First-principles data

We ran B2GP-PLYP-D3(BJ)//ωB97X-D3(BJ) on the gas-phase ion-pair formation e⁻ + IrMe(CO) → IrMe⁻ + CO⁺ + e⁻ (remark: not checked against measurements; spin-contaminated) and found that its thermochemical threshold Eth(0 K) is 15.49 eV.

We ran B2GP-PLYP-D3(BJ)//ωB97X-D3(BJ) on the gas-phase electron-impact dissociative ionization e + CCl2 → CCl⁺ + Cl + 2e (remark: this method's mean absolute error is over its lab check's limit) and found that its thermochemical threshold Eth(0 K) is 12.10 eV.

When the gas-phase dissociative electron attachment e⁻ + InCl(OtBu) → In(OtBu)⁻ + Cl is calculated with PBE0-D3(BJ)//ωB97X-D3(BJ) (remark: not checked against measurements), the thermochemical threshold Eth(0 K) is 1.89 eV.

When the gas-phase ion-pair formation e⁻ + GaCl(NEtMe) → Ga(NEtMe)⁺ + Cl⁻ + e⁻ is calculated with r²SCAN-D4//ωB97X-D3(BJ) (remark: not checked against measurements), the thermochemical threshold Eth(0 K) is 6.34 eV.

When the dissociative attachment of a free electron to ZnH(NiPr2) (gas phase, products Zn(NiPr2)⁻ and H) is calculated with ωB97M-V//ωB97X-D3(BJ) (remark: not checked against measurements), the thermochemical threshold Eth(0 K) is 2.23 eV.

When the gas-phase electron-impact dissociative ionization e + SnCl(NH2)2 → Sn(NH2)2⁺ + Cl + 2e is calculated with ωB97M-V//ωB97X-D3(BJ) (remark: not checked against measurements), the thermochemical threshold Eth(0 K) is 10.56 eV.

We ran r²SCAN-D4//ωB97X-D3(BJ) on the gas-phase dissociative electron attachment e⁻ + RhCp(chd) → RhCp⁻ + chd (chd: 1,3-cyclohexadiene) (remark: not checked against measurements) and found that its thermochemical threshold Eth(0 K) is 2.81 eV.

When the gas-phase dissociative ionization e⁻ + dmap → CH2NMe2 + MeCHO⁺ + 2 e⁻ (parent molecule: 1-dimethylamino-2-propoxyl radical) is calculated with ωB97M-V//ωB97X-D3(BJ) (remark: not checked against measurements), the thermochemical threshold Eth(0 K) is 10.04 eV.

We ran B2GP-PLYP-D3(BJ)//ωB97X-D3(BJ) on the gas-phase ion-pair formation e⁻ + MoOCl(NMe2) → MoOCl⁻ + NMe2⁺ + e⁻ (remark: not checked against measurements; a ground state's spin is unsure; the ion is taken intact, though it has a lower isomer) and found that its thermochemical threshold Eth(0 K) is 10.84 eV.

We ran r²SCAN-D4//ωB97X-D3(BJ) on the gas-phase electron-impact dissociative ionization e + GaO2 → GaO⁺ + O + 2e (remark: not checked against measurements) and found that its thermochemical threshold Eth(0 K) is 13.32 eV.

We ran B2GP-PLYP-D3(BJ)//ωB97X-D3(BJ) on the gas-phase dissociative ionization e⁻ + MoO2Cl2(py) → MoO2Cl(py)⁺ + Cl + 2 e⁻ (py: pyridine) (remark: not checked against measurements) and found that its thermochemical threshold Eth(0 K) is 10.13 eV.

We ran PBE0-D3(BJ)//ωB97X-D3(BJ) on the gas-phase ion-pair formation e⁻ + Al(nPr)Cl → AlCl⁻ + nPr⁺ (rearranged) + e⁻ (remark: not checked against measurements) and found that its thermochemical threshold Eth(0 K) is 8.30 eV.

When the gas-phase dissociative electron attachment e⁻ + BEtCl2 → BEtCl⁻ + Cl is calculated with r²SCAN-D4//ωB97X-D3(BJ) (remark: not checked against measurements), the thermochemical threshold Eth(0 K) is 4.64 eV.

We ran B2GP-PLYP-D3(BJ)//ωB97X-D3(BJ) on the TeBr + O⁻ channel of DEA to gaseous TeOBr (remark: not checked against measurements) and found that its thermochemical threshold Eth(0 K) is 2.09 eV.

When the gas-phase dissociative electron attachment e⁻ + ReO2Cl3 → ReOCl3⁻ + O is calculated with ωB97M-V//ωB97X-D3(BJ) (remark: not checked against measurements; far from the other functionals), the thermochemical threshold Eth(0 K) is 1.40 eV.

We ran r²SCAN-D4//ωB97X-D3(BJ) on the WCl(NH2) + Cl⁻ channel of DEA to gaseous WCl2(NH2) (remark: not checked against measurements; a ground state's spin is unsure) and found that its thermochemical threshold Eth(0 K) is 1.11 eV.